r2SCAN ΔSCF run on a-InGaZnO4 cooled at a rate of 3 × 10¹² K/s, O atom (neighbours Ga at 1.87 Å (which has 4 O), Zn at 2.09 Å (4 O), In at 2.15 Å (5 O), In at 2.27 Å (6 O); 2.25 Å from the defect) at an O vacancy (charge +2; the missing O was bonded to 2 In, 1 Ga and 1 Zn; nearest metals In at 2.0 Å, Zn at 2.1 Å, Ga at 2.3 Å, In at 2.8 Å and In at 2.8 Å) (remark: not checked against measurements; a learned potential made the glass; includes a lasting rearrangement of the glass; without the cell's charged background, about 0.2 eV higher per unit of positive charge) finished: O 1s core-level binding energy shift relative to the O average in the defect-free film = 0.04 eV